Calculated properties

| Crystal | Case | Theory | Remark | Result |
|---|---|---|---|---|
| the reaction CH3CH2OH* → CH3CHOH* + H* on Rh(111) precovered with 3.0 PF3 per nm² | 1.01 nm² cell | RPBE//rev-vdW-DF2 | the reactant is unbound in this method, so this means little | ETS − EIS, with the adsorbed reactant as initial state 0.75 eV |
| reaction Ir(cod)(Cp)* → Ir(cyclo[CCH2CH2CHCHCH2CH2CH])(Cp)* + H* on Ir(211) precovered with 7.7 CO per nm² | 1.82 nm² cell, cod: 1,5-cyclooctadiene | optB88-vdW//rev-vdW-DF2 | the same calculation in rev-vdW-DF2 missed its lab check on clean surfaces' barriers | ETS − EIS, with the adsorbed reactant as initial state 0.68 eV |
| surface reaction Mo(N(CH3)2)4(ads) → Mo(CH3NCH2)(N(CH3)2)3(ads) + H(ads) on Mo(321) at a preadsorbed O coverage of 10.8 nm⁻² | lateral cell area: 1.67 nm² | optB88-vdW//rev-vdW-DF2 | the same calculation in rev-vdW-DF2 missed its lab check on clean surfaces' barriers; the layer rearranges into a higher form than its reference, and a lower one may exist | ETS − EIS, with the adsorbed reactant as initial state 0.65 eV; ETS relative to the gas-phase reactant -2.95 eV; change in transition-state energy from the clean surface, with both energies relative to the gas 0.79 eV |
| reaction Ru(cymene)(tmm)* → Ru(CH2C(CH)CH2)(cymene)* + H* on Ru(0001) precovered with 1.9 tmm per nm² | 1.59 nm² cell, cymene: p-cymene, tmm: trimethylenemethane | rev-vdW-DF2 | this method missed its lab check on clean surfaces' barriers; the barrier may be too low, as DFT didn't follow the whole path | ETS − EIS, with the adsorbed reactant as initial state 0.38 eV |
| AlBr2Cl(ads) → AlBr2(ads) + Cl(ads) on Al-terminated D023-ZrAl3(110) | - | RPBE//rev-vdW-DF2 | - | ETS − EIS, with the adsorbed reactant as initial state 0.09 eV; ETS relative to the gas-phase reactant -1.34 eV |
| cyclo[CCHCHCHCH](ads) → cyclo[CCCHCHCH](ads) + H(ads) over Al-terminated Ni2Al3 (10-11) | - | rev-vdW-DF2 | this method missed its lab check; the barrier may be far too high, as the path may not begin at the reactant's lowest pose | ETS − EIS, with the adsorbed reactant as initial state 1.36 eV |
| decomposition of surface-bound Al(C2H5)Cl to surface-bound AlCl and C2H5 on aluminum-terminated NiAl(100) | - | rev-vdW-DF2 | this method missed its lab check | ETS − EIS, with the adsorbed reactant as initial state 0.37 eV |